Calculated properties

Experiment gives unstrained MgSiO3 (enstatite, Pbca) a band gap of 8.8 eV (300 K, normal-incidence specular reflectance). hybrid DFT (HSE06) predicts that MgSiO3 post-perovskite (Cmcm, no. 63) (+2% uniaxial strain parallel to [010]) has a theoretical bandgap of 6.84 eV.